the study of a defect (r²SCAN+rVV10, against HSE06's band edges) gives P_S in triclinic LiZn₈Be₆AlS₁₆ (P1, no. 1) an E_f(defect) at EF = (EV + EC)/2 for the most favorable chemical potentials of 0.86 eV.
the study of a defect (r²SCAN+rVV10, against HSE06's band edges) predicts that interstitial H in Be5Sb2Te4 (I41/amd) has an E_f(defect) at EF = (EV + EC)/2 for the most favorable chemical potentials of 1.57 eV.
the study of a defect (r²SCAN, against HSE06's band edges, with one trapped carrier's self-interaction removed) gives N_O in monoclinic Cu₂GaAlO₄ (C2/c, no. 15) an E_f(defect) at EF = (EV + EC)/2 for the most favorable chemical potentials of 2.97 eV.
the study of a defect (r²SCAN, against HSE06's band edges) gives Hᵢ in orthorhombic GaI (Cmcm, no. 63) an E_f(defect) at EF = (EV + EC)/2 for the most favorable chemical potentials of 1.08 eV.
the study of a defect (r²SCAN, against HSE06's band edges) predicts that P_S in orthorhombic Li₂CdSiS₄ (Pmn2₁, no. 31) has an E_f(defect) at EF = (EV + EC)/2 for the most favorable chemical potentials of 1.44 eV.
the study of a defect (r²SCAN, against HSE06's band edges) gives Cuᵢ in orthorhombic Ca₄Ti₃O₁₀ (Pbca, no. 61) an E_f(defect) at EF = (EV + EC)/2 for the most favorable chemical potentials of 1.61 eV and an E_f(Cu_i) at EF = E_VBM + Eg/2 with μ_Cu at its elemental value of 1.61 eV.
the study of a defect (r²SCAN+rVV10, against HSE06's band edges) predicts that Hᵢ in hexagonal TaMo₄ReS₁₂ (P6̄, no. 174) has an E_f(defect) at EF = (EV + EC)/2 for the most favorable chemical potentials of 1.71 eV.
the study of a defect (r²SCAN+rVV10, against HSE06's band edges) predicts that C on N's site in h-BN (P63/mmc) has an E_f(defect) at EF = (EV + EC)/2 for the most favorable chemical potentials of 1.56 eV.